{"formula": "InGaZnO4 (amorphous, low density, 5.53 g/cm³)", "case": "Ga atom (with a share of the trapped electrons; neighbours O at 1.86, 1.88 and 2.03 Å; nearest metal Zn at 2.42 Å; 1.43 Å from the defect) at an O vacancy (charge 0; the missing O was bonded to 1 Ga and 2 Zn; nearest metals Ga at 1.4 Å, Zn at 1.8 Å, Ga at 2.9 Å, Zn at 3.1 Å and Ga at 3.8 Å)", "xc": "HSE06 on r²SCAN geometries", "remark": "such values missed their lab check; a learned potential made the glass", "⁷¹Ga quadrupolar coupling constant C_Q [MHz]": -28.5, "electric-field-gradient (EFG) asymmetry η": 0.82}
{"formula": "amorphous SiO2 with 4.1 OH per nm²", "case": "reaction O-H* + O-SiPh(OMe)2* → (O)2SiPh(OMe)* + MeOH (later ligand exchange; following O-H* + SiPh(OMe)3 → O-SiPh(OMe)2* + MeOH; the grafted Si is bonded to one O of the surface), 1.45 nm² cell", "xc": "r²SCAN+rVV10", "remark": "may be largely strain; one patch of a glass that a learned potential made", "zero-point correction to ΔE_rxn, to the separated products [eV]": -0.07}
{"formula": "(100)-oriented NiO with a clean surface", "case": "reaction Ni(CH3COO)* + CH3COOH(g) → Ni(CH3COO)2* + H* (on O) at a top Ni atom (originally bonded to 5 O), 1.38 nm² surface cell", "xc": "RPBE//r²SCAN+rVV10", "remark": "not checked against measurements", "ΔE_uptake of the ligand [eV]": 0.21}
{"formula": "RhH(PF3)2 adsorbed on the Rh (111) facet", "xc": "rev-vdW-DF2", "remark": "a bond is so stretched that an adsorbate may be little more than its pieces; a ligand is bound by another atom than usual", "net Bader charge of the adsorbate [e]": 0.07, "work function change upon adsorption at one adsorbate per 1.01 nm² [eV]": 0.00, "maximum harmonic vibrational wavenumber of the adsorbate [cm-1]": 1472}
{"formula": "cubic Cu", "sg": "Fm-3m, No. 225", "case": "substitutional Mn dopant (Mn_Cu), supercell size: 108 sites", "xc": "r2SCAN meta-GGA", "Mn magnetic moment [μ_B]": 3.93}
{"formula": "bare (110) face of tungsten", "case": "tetrakis(dimethylamido)hafnium adsorbed on a full inhibitor layer of butylphosphonic acid (bound by BuPO3H2 → PC4H10O3* + ½ H2; 5.4 per nm²), 1.48 nm² supercell", "xc": "rev-vdW-DF2//r²SCAN+rVV10", "remark": "not checked against measurements", "adsorption energy for molecular (undissociated) adsorption, negative if favorable [eV]": -0.64}
{"formula": "tetragonal Al3V", "sg": "I4/mmm, No. 139", "case": "Al self-interstitial (Al_i), two Al atoms sharing one Al site, pair axis roughly ∥ ⟨001⟩, TiAl3 prototype (tI8)", "xc": "r²SCAN + dilute-defect thermodynamics with r²SCAN vibrations", "remark": "not checked against measurements; uses lower magnetic states in which it wasn't relaxed", "log10 of the equilibrium defect site fraction (per lattice site) at 400 °C, on-stoichiometry": -35.4, "lg cd at thermal equilibrium, 400 °C, +0.2 at.% Al off stoichiometry, cd per lattice site": -33.1, "lg cd at thermal equilibrium, 400 °C, +0.2 at.% V off stoichiometry, cd per lattice site": -37.2}
{"formula": "diamond cubic Si", "case": "substitutional Cr dopant (Cr_Si), charge -1, spin 3/2, about C3v symmetry, nucleus: Cr with 4 Si at 2.43 Å, part of the defect and with the most spin", "xc": "DD-PBE0 on HSE06 geometries", "remark": "not checked against measurements", "⁵³Cr quadrupolar coupling constant CQ [MHz]": 30.6}
{"formula": "β-Si3N4", "sg": "P63/m", "case": "interstitial Ti, net spin 1 μB at charge -1 and 0 μB at charge -2", "xc": "HISS + one-dimensional multiphonon theory with HSE06 coupling", "remark": "one charge is never the lowest (negative U); a lower electronic state was found; such values missed their lab check badly, and real capture can be far faster", "direct multiphonon-emission cross section for conduction-band electron capture at room temperature, q = -1 [cm²]": 1.8e-17}
{"formula": "dissociation of isolated NbCl⁻ to the Nb⁻ + Cl limit", "xc": "ωB97M-V//ωB97X-D3(BJ)", "remark": "not checked against measurements; a ground state's spin is unsure; an atom's spin-orbit lowering may be too small", "energy of dissociation at 0 K [eV]": 4.85}
{"formula": "isolated neutral Ni–I atom pair", "case": "lowest electronic state found, relative to the separated-atom limit", "xc": "scalar-relativistic r²SCAN", "remark": "not checked against measurements", "interaction potential at an internuclear distance of 0.7 Å [eV]": 687.4, "interaction potential at an internuclear distance of 0.8 Å [eV]": 420.3, "interaction potential at an internuclear distance of 0.9 Å [eV]": 256.6, "interaction potential at an internuclear distance of 1 Å [eV]": 155.5, "interaction potential at an internuclear distance of 1.1 Å [eV]": 95.53, "interaction potential at an internuclear distance of 1.2 Å [eV]": 59.84}
{"formula": "gaseous LaCl2(NiPr2)", "xc": "PBE0-D3(BJ)", "total dipole moment [D]": 4.57, "HOMO level [eV]": -6.41, "theoretical HOMO–LUMO gap [eV]": 4.73, "ZPE [kJ mol⁻¹]": 511.8, "standard molar entropy at 298 K [J/(mol K)]": 524, "calculated harmonic wavenumber of the strongest IR absorption band [cm-1]": 1215}